Calculated properties

Crystal, Space group, System, Theory, Remark, Result
gas-phase reaction WCl5(SH) → WCl5 + SH, -, -, CCSD(T)//PBE0-D3(BJ), not checked against measurements; spin-orbit coupling is treated only roughly, BDE at 298 K 137.0 kJ/mol
"dissociative electron ionisation of an isolated RuH(PF3)4 molecule giving neutral Ru(PF3)4, H⁺ and 2 outgoing electrons", -, -, ωB97M-V//ωB97X-D3(BJ), not checked against measurements, thermochemical threshold at 0 K 16.24 eV
amorphous SiO2 with 4.1 OH per nm², -, "N atom (in C12H33HfN4; bonded to 2 C and Hf; one of 3 alike) of reacted Hf(NEtMe)4 (turned into C12H33HfN4 (with H from the slab, on O)), coverage 0.69 per nm²", r2SCAN ΔSCF on r2SCAN+rVV10 geometries, "its lab check passed, but had no case like this; one small patch, and a learned potential made the glass; the surface is metastable, as it has a lower form; other products may be lower", "N 1s binding energy (referenced to the vacuum level of the adsorbate-free surface, calibrated to one measured line) 402.11 eV"
"amorphous Si3N4 film surface with NH2 and NH site densities of 4.3 and 4.3 nm⁻², respectively", -, "reaction N-H* + MoO2Br2 → N-MoO2Br* + HBr at a full inhibitor layer of acetic acid (bound by AcOH + NH2* → C2H3O2* + NH3; 4.3 per nm²), surface cell area 1.16 nm², p = 10 Pa", transition-state theory on optB88-vdW//r2SCAN+rVV10, not checked against measurements; its edge-sharing tetrahedra may be unusually reactive; one patch of a glass that a learned potential made; the slab has a lower form; with estimated vibrations, "Arrhenius activation energy of the reaction from the adsorbed state at 400 °C 1.50 eV; decadic logarithm of the rate coefficient in s⁻¹ for reaction out of the adsorbed state at 400 °C 2.0; log10 of the reverse rate constant in s⁻¹ at 400 °C 9.7; base-10 logarithm of the reactive sticking coefficient, 400 °C -8.2"
vapor-phase ligand metathesis of Co(CH2CHCH2)(CO)3 with Al(CH3)2Cl giving CoCl(CO)3 and Al(CH2CHCH2)(CH3)2, -, -, r2SCAN-D4//ωB97X-D3(BJ), not checked against measurements; DFT didn't confirm the whole path, "TS enthalpy at 298 K relative to separated reactants (singlet pathway, step 1 of 2) 80.9 kJ/mol"
"Si-terminated fluorite NiSi2(111) with a flat, clean surface", -, "cleaved so that the top layer lies 0.78 Å above the next layer, (Ni), surface cell of 151 Å²", r2SCAN meta-GGA, -, Δd12 -9.3 %
amorphous InGaZnO4 quenched at 3 K/ps, -, "mean spectrum of 8 random O atoms, quenched sample no. 2, free of defects, convolved with a 1 eV broadening function, energies calibrated on the observed peak of ZnO", r2SCAN with a full core hole, not checked against measurements; a learned potential made the glass, O K-edge σ_abs at peak 1 of 2 0.97 Mb; oxygen K-edge photoabsorption cross section at peak 2 of 2 0.81 Mb
a free-standing (011) film of 8 cation layers cut from polar orthorhombic (Pca21) HfO2, -, "polar axis c, at -1.5% biaxial strain, with 1 × (OH⁻ added on the positive face and H⁺ added on the negative face) per 36 Å² cell", r2SCAN on r2SCAN+rVV10 geometries, not checked against measurements; sensitive to the arrangement of H, "difference in vacuum energy level, positively poled face minus negatively poled face 0.97 eV"
diamond cubic elemental silicon, Fd-3m, "interstitial manganese atom, lowest-energy configuration for each charge state", HSE06 hybrid DFT, -, "elastic dipole P at charge +2, Fermi level at the valence band maximum, with Pij = P δij (positive for expansion of the host) 6.7 eV"
gas-phase reaction PH2(NEtMe) → PH2(NHMe) + C2H4, -, -, transition-state theory on r2SCAN-D4//PBE0-D3(BJ), not checked against measurements, log10 k_uni (s⁻¹) in the high-pressure limit at 200 °C -16.9; log10 k_uni (s⁻¹) in the high-pressure limit at 300 °C -11.6; log10 k_uni (s⁻¹) in the high-pressure limit at 400 °C -7.9
gas-phase reaction Y(OiPr)3 → Y(OiPr)2 + OiPr, -, -, r2SCAN-D4//PBE0-D3(BJ), not checked against measurements, BDE at 298 K 438.3 kJ/mol
cubic gallium(III) arsenide, F-43m, "S_As at the (111) CTB, rotation twin, q = +1, ΔE = E(defect at twin) − E(defect in bulk on the polar fault's lower-energy side)", PBEsol on rescaled r2SCAN geometries (VASP), not checked against measurements; uncertain by about 0.005 eV from the potential step across the fault, segregation energy in a hexagonally stacked layer 1.2 Å from the fault centre towards the cation face -0.022 eV; site energy E_site in cubic (ABC) stacking at a distance of 2.1 Å from the central plane of the fault in the anion-face direction -0.006 eV
fcc aluminium, -, "zirconium–vacancy pair moving on the aluminum sublattice, path: the lowest for long-range travel", r2SCAN meta-GGA, the same calculation in PBEsol missed its lab check, "ΔP_min, lowest principal value of the transition-state elastic dipole tensor less the orientational average of the ground-state one (P > 0 for expansion) -5.7 eV; intermediate principal value of the saddle-point elastic dipole tensor relative to the orientation-averaged ground state (positive = expansive) -3.1 eV; max. principal value of the migration dipole tensor, transition state minus orientational average of the ground state (> 0 for expansion) 5.7 eV"
gaseous SiHClI2, -, name: chlorodiiodosilane, ωB97M-V//ωB97X-D3(BJ), -, I 5p character of the vertically ionized orbital 98 %; root-mean-square orbital radius r_rms of the electron removed by vertical ionization 2.5 Å
"SiOCN glass (H atomic fraction 11%, model stoichiometry Si40O40N18C10H14)", -, "reaction Si-C + HF → Si-F + H-C of one molecule with one Si-C bond, at one 1.88 Å bond picked as typical, with the attacked Si bonded to 2 O, 1 N and 1 C, and the leaving C to 2 H and 2 Si at angles of 106°, 106° and 129° to the bond, in the product", r2SCAN+rVV10, the glass is a bond-switching model, Si(attacked)–C(leaving) distance 2.87 Å; Si(attacked)–F(molecule) distance 1.61 Å; distance between the F of the molecule and the transferred H 2.02 Å; distance between the leaving-group carbon and the transferring hydrogen 1.08 Å
[Sn(OH)4(H2O)2](aq) + C2H2O4 ⇌ [Sn(C2O4)(OH)2(H2O)2](aq) + 2 H2O, -, "ligand, in any protonation state: oxalate", ωB97M-V/C-PCM//B3LYP-D4 with no outer waters, "not checked against measurements, and ωB97M-V/SMD's mean absolute error on binding constants is 8.1 log units", log K value for the reaction at 25 °C 9.0
gas-phase dissociative electron attachment e⁻ + Mo(NtBu)(NH2) → Mo(NH2) + NtBu⁻, -, -, ωB97M-V//ωB97X-D3(BJ), not checked against measurements; a structure keeps a stray imaginary mode, thermochemical threshold at 0 K 4.27 eV
pristine TiN(100), -, "reaction [C4H10O3P]* + Mo(cht)(CO)3 → [C4H10O3P]Mo(cht)(CO)2* + CO (Mo(cht)(CO)3 = tricarbonyl(cycloheptatriene)molybdenum) at a full inhibitor layer of butylphosphonic acid (bound by BuPO3H2 → PC4H10O3* + ½ H2; 5.6 per nm²), 1.78 nm² supercell", rev-vdW-DF2//r2SCAN+rVV10, "not checked against measurements; a structure isn't fully relaxed; from a constrained structure, not a true saddle", ΔETS (vs. separated reactants) 9.36 eV; activation barrier from the adsorbed state 9.74 eV
gas-phase reaction [YH3]2 → 2 YH3, -, -, CCSD(T)//PBE0-D3(BJ), not checked against measurements, enthalpy change of dissociation at 298 K 284.7 kJ/mol
silyl-transfer reaction In(CH3)3 + SiH2Cl2 → In(SiHCl2)(CH3)2 + CH4 in the gas phase, -, -, transition-state theory with Eckart tunneling on r2SCAN-D4//ωB97X-D3(BJ), not checked against measurements, log₁₀ of the second-order rate constant (cm³ molecule⁻¹ s⁻¹) in the infinite-pressure limit at 100 °C -30.6; log₁₀ of the second-order rate constant (cm³ molecule⁻¹ s⁻¹) in the infinite-pressure limit at 200 °C -27.4; log₁₀ of the second-order rate constant (cm³ molecule⁻¹ s⁻¹) in the infinite-pressure limit at 300 °C -25.2; log₁₀ of the second-order rate constant (cm³ molecule⁻¹ s⁻¹) in the infinite-pressure limit at 400 °C -23.7
free-standing (-111) slab of monoclinic (P21/c) HfO2 with 6 cation layers, -, "bare, doped with 1 La for Hf and 1 interstitial H per 44 Å² cell, dopants in the outermost cation layer", r2SCAN+rVV10, not checked against measurements, "solution energy E_sol referenced to h-La2O3, H2O and m-HfO2 -1.959 eV per La; change in vacuum-level offset upon doping (face nearer the dopants minus far face) -1.39 eV"
Cl on O's site in amorphous In-Ga-Zn oxide (In:Ga:Zn = 1:3:6), -, "mean over sites, Fermi level at the conduction band minimum, against ½Cl2 and ½O2", HSE06 hybrid DFT, a learned potential made the glass; not checked against measurements, formation energy at charge +1 1.86 eV
amorphous Al2O3 surface with an OH density of 7.2 nm⁻², -, "dicarbonyl(cyclopentadienyl)(ethyl)ruthenium adsorbed, 1.11 nm² supercell", transition-state theory on r2SCAN+rVV10, not checked against measurements; includes a surface proton's move; one patch of a glass that a learned potential made; the slab has a lower form, activation energy for molecular desorption from the Arrhenius equation at 250 °C 0.87 eV; log10 of the prefactor of molecular desorption in s⁻¹ at 250 °C 18.5; base-10 logarithm of the rate constant for desorption of the intact molecule in s⁻¹ at 150 °C 8.2; base-10 logarithm of the rate constant for desorption of the intact molecule in s⁻¹ at 250 °C 10.2; base-10 logarithm of the rate constant for desorption of the intact molecule in s⁻¹ at 350 °C 11.5; base-10 logarithm of the rate constant for desorption of the intact molecule in s⁻¹ at 450 °C 12.4
Al(CH3) adsorbed on Al/Ni-terminated NiAl(110) precovered with 7.5 Cl per nm², -, 0.94 nm² cell, rev-vdW-DF2, -, q_ads (Bader) 1.44 e; Δφ on adsorption 0.02 eV; largest harmonic frequency of the adsorbed species 3029 1/cm
gaseous Ca(O2CH)2⁻, -, "doublet, anion of: bis(formato)calcium", ωB97X-D3(BJ), -, center-to-ligand d_min(Ca–O) 2.365 Å; center-to-ligand d_max(Ca–O) 2.379 Å; smallest ∠(O–Ca–O) 56 degrees; maximum O-Ca-O angle 137 degrees
free-standing (10-10) film of 4 cation layers cut from hexagonal (P-3m1) La2O3, -, "indexed with a = 3.9 Å, b = 3.9 Å, c = 6.1 Å, no adsorbates", r2SCAN+rVV10, not checked against measurements; it may have no barrier to the lower form; only metastable; the k-mesh can miss a band edge, "electron affinity (EA) from the bulk conduction band minimum, higher-vacuum-level face 1.33 eV; χ (bulk CBM, lower-E_vac side) 1.30 eV"
the reaction AlH(N(CH3)2)* → Al(N(CH3)2)* + H* on W(110), -, -, harmonic transition-state theory on RPBE//rev-vdW-DF2, -, "200 °C forward rate constant, log10(k/s⁻¹) 12.7; 300 °C forward rate constant, log10(k/s⁻¹) 12.8; 400 °C forward rate constant, log10(k/s⁻¹) 12.9; log10 of the reverse rate constant in s⁻¹ at 300 °C, per site at unit coverages 10.1"
bare anatase TiO2(101), -, "ordered monolayer of the phosphonic acid C8H19O3P (R-PO(OH)2 → RPO3H* + H*, R = octyl, H* on a surface anion), 2.58 molecules per nm², 1 per cell", optB88-vdW on rev-vdW-DF2 geometries, not checked against measurements, energy change per molecule on reaction of the gas with the uncoated surface (negative if energy is released) -3.20 eV
"Al0.67Sc0.33N (wurtzite), Gd content 8.33% of cation sites", -, "stress-free, single Al28Sc16Gd4N48 special quasirandom structure, collective polarization reversal through the hexagonal-BN-like intermediate", r2SCAN meta-GGA, the same calculation in r2SCAN+rVV10 missed its lab check; real films switch at far lower fields, forward intrinsic coercive field (maximum-slope estimate from the switching path) 14.8 MV/cm; intrinsic Ec from the steepest slope of the path (backward) 15.0 MV/cm
"O-covered Ir(111) (0.25 ML, fcc sites, 2×2)", -, "surface O atom (bonded to Ir, and to S of the adsorbate; 0.8 Å above the adsorbate-free surface's top heavy atom) beside intact adsorbed SO2, coverage 0.98 × 10¹⁴ cm⁻²", r2SCAN ΔSCF on r2SCAN+rVV10 geometries, a bond of the surface opens, binding energy Eb of the oxygen 1s level with respect to the Fermi energy after calibration to one experimental line 530.41 eV
the reaction Ru(CH2CHCHCH2)(PhEt)(g) + 16 CH3CH(CH3)OH(g) → Ru(s) + 16 CH3C(CH3)O(g) + 12 CH4(g), -, PhEt: ethylbenzene, rev-vdW-DF2, "this method missed its lab check, putting depositions too far uphill", "electronic contribution to the reaction energy -1.33 eV; ΔG_rxn (200 °C, each gas at 1 bar) -11.93 eV; ΔG_rxn (300 °C, each gas at 1 bar) -13.81 eV; ΔG_rxn (400 °C, each gas at 1 bar) -15.67 eV"
zincite (zinc(II) oxide), -, "zinc-site gallium neighboring a vacancy on the zinc sublattice, charge 0, spin 1/2, about C1 symmetry, nucleus: O with 4 Zn at 1.96 to 1.99 Å, 3.01 Å from the atom with the most spin, the lower in isotropic coupling's size of 2 such", DD-PBE0 on HSE06 geometries, -, "¹⁷O Fermi contact term -3.89 MHz; axial component of the ¹⁷O hyperfine tensor, (A∥ − A_iso)/2 -5.95 MHz; nuclear quadrupole coupling constant of ¹⁷O -0.60 MHz; net unpaired spin inside the atomic Voronoi polyhedron 0.032 electrons"